Simulation summary

a thermal average over PBEsol's bands (fitted to HSE06's) gives InP (carriers: electrons) an electrons' conductivity mass on HSE06's bands of 0.092 mₑ.